DFT results

Task: estimate the DFT (PBEsol) result for a neutral Fe vacancy (V_{Fe}) in Pd7Fe [Fm-3m] (supercell size: 32 atoms, chemical potential limit: Fe-rich).
Answer: energy of formation 1.4 eV

Q: What does r2SCAN+SOC give for a neutral Hf vacancy (V_{Hf}) (14-fold site) in Zn3Hf5 [P4/mmm] (supercell size: 32 atoms, chemical potential limit: Hf-rich) (remark: doubtful: it includes the strain energy of another functional's geometry)?
A: The energy of formation is 2.0 eV.

Task: estimate the hybrid DFT (HSE06) result for a neutral Zr vacancy (Vac_{Zr}) in Bi2VZr3Hf3 [P31m] (pure-element reservoirs, 27-atom supercell) (remark: doubtful: it includes the strain energy of another functional's geometry).
Answer: energy of formation 2.1 eV

Q: What does SevenNet-l3i5 (machine-learned potential) give for neutral Al on the Ni site (Al_{Ni}) in Al6NiCo [R3m] (pure-element reservoirs, 32-atom supercell)?
A: The energy of formation is -0.6 eV.

Task: estimate the DFT (r2SCAN) result for a neutral Mn interstitial (Mn_{i}) in MnRaTeO6 [P312] (pure-element reservoirs, 27-atom supercell).
Answer: energy of formation 0.8 eV

Task: estimate the DFT (PBEsol) result for a neutral Co interstitial (Co_{i}) in NiCoLa [P-6m2] (pure-element reservoirs, 24-atom supercell).
Answer: energy of formation 1.5 eV

Q: What does r2SCAN+D3(BJ)-ATM give for a neutral O vacancy (V_{O}) in Ra2NaO6At [Fm-3m] (pure-element reservoirs, 30-atom supercell)?
A: The energy of formation is 2.1 eV.

Task: estimate the DFT (PBEsol) result for a neutral C vacancy (V_{C}) in a sheet of CBiO3 (pure-element reservoirs, 40-atom supercell).
Answer: energy of formation 8.5 eV

Q: What does BLYP give for a neutral Al interstitial (Al_{i}) in AlAg12Mg3 [P4/mmm] (pure-element reservoirs, 32-atom supercell) (remark: doubtful: it includes the strain energy of another functional's geometry)?
A: The energy of formation is 3.6 eV.

Q: What does DFT (r2SCAN) give for neutral Ti on the Mo site (Ti_{Mo}) in MoTiN2 [P63/mmc] (pure-element reservoirs, 32-atom supercell)?
A: The energy of formation is -2.6 eV.

Task: estimate the DFT (PBEsol) result for neutral interstitial F (F_{i}) in Na2KP [Pmmn] (pure-element reservoirs, 32-atom supercell) (remark: doubtful).
Answer: energy of formation -4.1 eV

Task: estimate the hybrid DFT (HSE06) result for a neutral Hf vacancy in HfZrGe2 [R-3m] (52-atom cell, from the pure elements) (remark: doubtful: it includes the strain energy of another functional's geometry).
Answer: energy of formation 4.6 eV